Simulation summary

With rev-vdW-DF2, we obtain for the step CH₃OH* → CH₃* + OH* on the (111) surface of rhodium precovered with 1.9 (Cp) per nm² (A = 1.57 nm²) (remark: this method missed its lab check on clean surfaces' barriers; a lower path, on which other bonds change too, may exist; it binds differently on the clean surface; the clean surface's cell may differ in width) a transition-state destabilisation relative to the clean surface, both energies referenced to the gas (positive = less stable) of 0.27 eV.

With rev-vdW-DF2, we obtain for SiH₃Cl* → SiH₂Cl* + H* on O-precovered, Si-terminated tetragonal WSi₂(112) (12.9 O/nm²) (A = 1.24 nm²) (remark: this method missed its lab check on clean surfaces' barriers; the surface itself rearranges; may include a further rebuilding of the surface; it binds differently on the clean surface; the clean surface's value is doubtful) a transition-state destabilisation relative to the clean surface, both energies referenced to the gas (positive = less stable) of 0.79 eV.

With RPBE//rev-vdW-DF2, we obtain for the formation of HCOO* and H* from HCOOH* on the Ir(211) slab with Cp preadsorbed at a surface density of 1.6 nm⁻² (A = 1.82 nm²) (remark: the clean surface's cell may differ in width) a transition-state destabilisation relative to the clean surface, both energies referenced to the gas (positive = less stable) of 0.04 eV.

Calculations on the reaction Cu(dmap)2* → Cu(dmap)* + dmap* on Al-terminated θ-CuAl2(001) precovered with 16.4 H per nm² (1.83 nm² cell, dmap: 1-dimethylamino-2-propoxide) with rev-vdW-DF2 (remark: this method missed its lab check on clean surfaces' barriers; the surface itself rearranges; the layer rearranges into a higher form than its reference, and a lower one may exist; may include a further rebuilding of the surface; the clean surface's value is doubtful; it binds differently on the clean surface) yield a transition-state destabilisation relative to the clean surface, both energies referenced to the gas (positive = less stable) of 1.12 eV.

Calculations on the reaction Rh(PF3)* → Rh* + PF3* on Al/Rh-terminated RhAl(110) precovered with 7.9 P per nm² (1.01 nm² cell) with r²SCAN+rVV10//rev-vdW-DF2 (remark: the same calculation in rev-vdW-DF2 missed its lab check on clean surfaces' barriers; the layer has a lower arrangement that the search missed; the surface itself rearranges; counts from the reactant's rearranged layer; the top may be too high, as its layer is in a higher form than the reactant's; the search may have missed a lower arrangement of the layer; the barrier may be too low, as DFT didn't follow the whole path; it binds differently on the clean surface) yield a transition-state destabilisation relative to the clean surface, both energies referenced to the gas (positive = less stable) of -0.24 eV.

With RPBE//rev-vdW-DF2, we obtain for Mo(CH₂CHCH₂)₄* + H* → Mo(CH₂CHCH₂)₃* + CH₃CHCH₂* over Mo(110) at an H precoverage of 11.4 per nm² (A = 1.75 nm²) (remark: the barrier may be too high, as the path starts above the reactants' lowest state; an earlier saddle may be higher; the clean surface's cell may differ in width; the clean surface's value is doubtful) a transition-state destabilisation relative to the clean surface, both energies referenced to the gas (positive = less stable) of 1.68 eV.

Calculations on the elementary step Si₂Cl₆(ads) → SiCl₂SiCl₃(ads) + Cl(ads) on NiSi(111) terminated by both Ni and Si, at a 1-dimethylamino-2-propoxide precoverage of 1.9 nm⁻² (1.54 nm² cell, dmap: 1-dimethylamino-2-propoxide) with RPBE//rev-vdW-DF2 (remark: the layer has a lower arrangement that the search missed; the saddle is mainly another motion than the bond's breaking; the clean surface's cell may differ in width) yield a transition-state destabilisation relative to the clean surface, both energies referenced to the gas (positive = less stable) of 0.51 eV.

Calculations on SiHCl₃* → SiCl₃* + H* on Cl-precovered, Si-terminated tetragonal MoSi₂(112) (8.1 Cl/nm²) (A = 1.24 nm²) with rev-vdW-DF2 (remark: this method missed its lab check on clean surfaces' barriers; the layer has a lower arrangement that the search missed; the surface itself rearranges; the layer rearranges into a higher form than its reference, and a lower one may exist; may include a further rebuilding of the surface; it binds differently on the clean surface) yield a transition-state destabilisation relative to the clean surface, both energies referenced to the gas (positive = less stable) of 1.81 eV.

Calculations on the reaction Ru(C2H5)Cp(CO)2* → RuCp(CO)2* + C2H5* on Ru(10-15) precovered with 8.9 NH per nm² (1.69 nm² cell) with rev-vdW-DF2 (remark: this method missed its lab check on clean surfaces' barriers; it binds differently on the clean surface) yield a transition-state destabilisation relative to the clean surface, both energies referenced to the gas (positive = less stable) of 2.43 eV.

Calculations on SiH₃Cl* dissociation to SiH₃* + Cl* on the Ru/Si termination of CsCl-type RuSi(110), F-precovered at 12.3 nm⁻² (A = 0.97 nm²) with r²SCAN+rVV10//rev-vdW-DF2 (remark: the same calculation in rev-vdW-DF2 missed its lab check on clean surfaces' barriers; the layer has a lower arrangement that the search missed; the barrier may be far too high, as the path may not begin at the reactant's lowest pose; the surface itself rearranges; counts from the reactant's rearranged layer; the top may be too high, as its layer is in a higher form than the reactant's; may include a further rebuilding of the surface; only an estimate, as no saddle converged; it binds differently on the clean surface) yield a transition-state destabilisation relative to the clean surface, both energies referenced to the gas (positive = less stable) of 2.04 eV.

With optB88-vdW//rev-vdW-DF2, we obtain for Al(CH₃)Cl(ads) → AlCl(ads) + CH₃(ads) on Al₃Ta(110) (Al termination, C precoverage 9.3 nm⁻²) (A = 1.4 nm²) (remark: the same calculation in rev-vdW-DF2 missed its lab check on clean surfaces' barriers; the layer has a lower arrangement that the search missed; the surface itself rearranges; the search may have missed a lower arrangement of the layer; may include a further rebuilding of the surface; the clean surface was searched harder than the layer; only an estimate, as no saddle converged) a transition-state destabilisation relative to the clean surface, both energies referenced to the gas (positive = less stable) of -1.43 eV.

Calculations on the reaction ScCp2Cl* → Sc(cyclo[CCHCHCHCH])CpCl* + H* on Al/Sc-terminated Al3Sc(111) precovered with 10.3 Sc per nm² (A = 2.03 nm²) with optB88-vdW//rev-vdW-DF2 (remark: the same calculation in rev-vdW-DF2 missed its lab check on clean surfaces' barriers; the surface itself rearranges; it binds differently on the clean surface) yield a transition-state destabilisation relative to the clean surface, both energies referenced to the gas (positive = less stable) of -2.40 eV.

Calculations on MoBr₄* dissociation into MoBr₃* and Br* on Si-terminated Mo₃Si(110) with 5.9 preadsorbed I atoms per nm² (A = 1.35 nm²) with RPBE//rev-vdW-DF2 (remark: the clean surface was searched harder than the layer; it binds differently on the clean surface) yield a transition-state destabilisation relative to the clean surface, both energies referenced to the gas (positive = less stable) of 2.97 eV.

With r²SCAN+rVV10//rev-vdW-DF2, we obtain for the reaction Si3H8* → SiH3SiH2* + SiH3* on Si-terminated TaSi2(10-12) precovered with 7.9 CH3O per nm² (1.53 nm² cell) (remark: the same calculation in rev-vdW-DF2 missed its lab check on clean surfaces' barriers; the layer has a lower arrangement that the search missed; the surface itself rearranges; counts from the reactant's rearranged layer; the top may be too high, as its layer is in a higher form than the reactant's; the search may have missed a lower arrangement of the layer; may include a further rebuilding of the surface; getting through the layer probably has a higher barrier; only an estimate, as no saddle converged; it binds differently on the clean surface; the clean surface's value is doubtful) a transition-state destabilisation relative to the clean surface, both energies referenced to the gas (positive = less stable) of 2.44 eV.

With RPBE//rev-vdW-DF2, we obtain for the reaction Ni(dmap)2* → Ni(CH3N(CH3)CH2C(CH3)O)(dmap)* + H* on Al/Ni-terminated NiAl(110) precovered with 2.4 CH3 per nm² (1.64 nm² cell, dmap: 1-dimethylamino-2-propoxide) a transition-state destabilisation relative to the clean surface, both energies referenced to the gas (positive = less stable) of 0.37 eV.

Calculations on SiH₃N(CH₃)₂* dissociation into SiH₂N(CH₃)₂* and H* on Si-terminated NbSi₂(10-12) with 6.5 preadsorbed Br atoms per nm² (A = 1.53 nm²) with RPBE//rev-vdW-DF2 (remark: the surface itself rearranges; the layer rearranges into a higher form than its reference, and a lower one may exist; getting through the layer probably has a higher barrier; it binds differently on the clean surface) yield a transition-state destabilisation relative to the clean surface, both energies referenced to the gas (positive = less stable) of 2.33 eV.

Calculations on the reaction SiH3Cl* → SiH2Cl* + H* on Si-terminated CoSi2(111) precovered with 0.7 iPr-dad per nm² (1.49 nm² cell, iPr-dad: 1,4-diisopropyl-1,4-diazabutadiene) with r²SCAN+rVV10//rev-vdW-DF2 (remark: the same calculation in rev-vdW-DF2 missed its lab check on clean surfaces' barriers; the saddle is mainly another motion than the bond's breaking; the clean surface's cell may differ in width; DFT didn't follow the whole path; the clean surface's value is doubtful) yield a transition-state destabilisation relative to the clean surface, both energies referenced to the gas (positive = less stable) of -0.10 eV.

Calculations on the surface reaction SiH₃Cl* → SiH₃* + Cl* over CoSi(100) (Co/Si termination) at a Me-amd coverage of 3.2 per nm² (1.56 nm² cell, Me-amd: N,N'-dimethylacetamidinate) with RPBE//rev-vdW-DF2 (remark: the layer has a lower arrangement that the search missed; the clean surface's cell may differ in width) yield a transition-state destabilisation relative to the clean surface, both energies referenced to the gas (positive = less stable) of 2.18 eV.

Calculations on the reaction SiH4* → SiH3* + H* on Si-terminated PtSi(011) (axes b < a < c) precovered with 3.8 CH2CHCH2 per nm² (A = 1.58 nm²) with rev-vdW-DF2 (remark: this method missed its lab check on clean surfaces' barriers; the barrier may be too low, as DFT didn't follow the whole path; it binds differently on the clean surface) yield a transition-state destabilisation relative to the clean surface, both energies referenced to the gas (positive = less stable) of 0.14 eV.

With RPBE//rev-vdW-DF2, we obtain for the reaction H2* + Cl* → HCl* + H* on Al/Co-terminated CoAl(110) precovered with 7.7 Cl per nm² (0.91 nm² cell) (remark: DFT didn't follow the whole path; the clean surface's value is doubtful; it binds differently on the clean surface) a transition-state destabilisation relative to the clean surface, both energies referenced to the gas (positive = less stable) of 0.29 eV.

Calculations on the reaction Al(CH3)2Cl* → Al(CH3)2* + Cl* on Al-terminated γ-TiAl(110) precovered with 4.4 N(CH3)2 per nm² (1.37 nm² cell) with r²SCAN+rVV10//rev-vdW-DF2 (remark: the same calculation in rev-vdW-DF2 missed its lab check on clean surfaces' barriers; the saddle has no imaginary mode on a rigid slab; the layer rearranges into a higher form than its reference, and a lower one may exist; the slab's lower magnetic state isn't used; it binds differently on the clean surface) yield a transition-state destabilisation relative to the clean surface, both energies referenced to the gas (positive = less stable) of 1.43 eV.